| crystal | symmetry | system | theory | result |
|---|---|---|---|---|
| YAuCuSi2 (100) | No. 119 | 12.1 Å film | DFT-PBEsol | surface energy per unit area 1.58 J m⁻² |
| tetragonal silver tantalate (100) | - | 5.5 Å film | DFT-HSE06 | calculated band gap Eg 3.87 eV |
| Nb4Ru | P-1 | neutral Nb vacancy (next to 12 Nb and 2 Ru), 35-atom cell | DFT-HSE06 | near-Fermi-level density of states (DOS, window half-width ≈ 0.4 eV) 0.656 states/eV per atom |
| ScIn2N3 (10-10) | No. 164 | 8.5 Å film | DFT (LDA) | E_vac − EF 5.35 eV |